Computed values

| compound | system | functional | remark | Bader charge of the reacting Si atom at the transition state [e] | Bader charge of the reacting Mo atom at the transition state [e] |
|---|---|---|---|---|---|
| methylated amorphous SiO2 with 2.8 Si-CH3/nm² and 1.4 OH/nm² (model of SiOCH) | reaction O-[C3H9Si]* + MoO2Cl2 → O-MoOCl2(O[C3H9Si])* at a full inhibitor layer of (dimethylamino)trimethylsilane (bound by SiMe3(NMe2) + H* → SiC3H9* + C2H7N; 0.7 per nm²), 1.45 nm² surface unit cell | r2SCAN+rVV10 | one patch of a glass that a learned potential made; the slab may have a lower form | 3.01 | 2.53 |